Calculated properties

formula & case & theory & remark & stable charge state at the VBM of 4H-SiC [e] & q at E$_F$ = E$_{CBM}$ (4H-SiC) [e] \\
\hline
C interstitial defect in the vicinity of the nitrided SiO$_2$/4H-SiC{0001} polar-face interface & 1.8 Å into the amorphous SiO2 from interface 1, the Si face, (0001), of 4H-SiC against nitrided SiO2, bonded to 1 C + 1 H at charge +2, bonded to 1 C + 2 Si at charge -2 & TASK & one site in one model; shallow levels aren't counted; its rebonding leaves an atom further out short of a bond; the defect moves or rebonds away from this site & 2 & 0.00 \\